compound  space group  system  method  ionization energy [eV]
In4AsP3  Amm2, #38  (010) surface, top layer In2P2, then In2AsP, from the bulk band edges  r²SCAN+rVV10  5.3
IrSiSe  P21/c  (010) surface, ending in Si over Se, from the bulk band edges  hybrid DFT (HSE06)  6.0
K2Y4Cu4Se9  C2/m, #12  (001) surface, top layer Se, then Y, Se and Cu, from the bulk band edges  DFT (r2SCAN)  4.5
AgPdF6  P-1, #2  (100) surface, top layer F, then 2 F, from the bulk band edges  DFT (r2SCAN)  8.9
gadolinium oxybromide (GdOBr)  P4/nmm, #129  (001) surface, top layer Br, then Gd, from the bulk band edges  r²SCAN+rVV10  7.3
double perovskite Ba2LuSbO6  -  (110) surface, top layer 2 O, then Ba2LuSbO2, from the bulk band edges  hybrid DFT (HSE06)  6.9
stannite-type CuZn2GaSe4  -  (110) surface, top layer Zn2Se2, then CuGaSe2, from the bulk band edges  hybrid DFT (HSE06)  5.9
Mg3HgSe4  Pmn21  (100) surface, ending in MgHgSe2 over Mg2Se2, from the bulk band edges  r²SCAN+rVV10  6.4
CdZn4Se5  I-4m2, #119  (001) surface, top layer half a plane of Cd, then Se, from the bulk band edges  hybrid DFT (HSE06)  5.6
AgZnNiF6  C2/c, #15  (10-2) surface, top layer F, then 2 F, F, AgZnNi and 2 F, from the bulk band edges  r²SCAN+U  7.3
palladium diphosphide (PdP2)  C2/c, #15  (110) surface, top layer Pd, then P, from the bulk band edges  DFT (r2SCAN)  4.6
magnesium metaphosphate (MgP2O6)  C2/c, #15  (100) surface, top layer 2 O, then P and O, from the bulk band edges  DFT (r2SCAN)  11.3